Calculated properties

## Sr4V3O10 [I4/mmm, #139], +1% (001) biaxial strain, out-of-plane dimension fixed
PBE results
mean distance to the nearest neighbour: 2.106 Å
shortest distance from O to its first shell of neighbours: 1.925 Å
longest distance from O to its first shell of neighbours: 1.985 Å

## Sn2SSe [R-3m], on the lattice of Pb2SSe
PBEsol results
mean distance to the nearest neighbour: 2.995 Å
mean distance from the Sn site to its 6 nearest neighbours: 3.001 Å

## In3GaAsSb3 [Pmm2, #25], applied [100]–[010] shear of +1.8%
r2SCAN results
mean distance to the nearest neighbour: 2.721 Å
shortest distance from Sb to its first shell of neighbours: 2.684 Å
longest distance from Sb to its first shell of neighbours: 2.814 Å

## ScInGa2O6 [R3], +2% uniaxial strain along [1-100], other dimensions held
PBEsol results
mean distance to the nearest neighbour: 1.979 Å
shortest distance from In to its first shell of neighbours: 2.120 Å
longest distance from In to its first shell of neighbours: 2.267 Å